Simulation summary

r²SCAN+rVV10 predicts that Cs2Rb2Sb2O5 (Cm) has a Sb–O nearest-neighbor distance of 1.91 angstrom, a Rb–O nearest-neighbor distance of 2.76 angstrom and a Cs–O nearest-neighbor distance of 3.06 angstrom.

DFT-r2SCAN predicts that Ag₄SbS₄ (Cmcm) has a Sb–S nearest-neighbor distance of 2.46 angstrom and an Ag–S nearest-neighbor distance of 2.54 angstrom.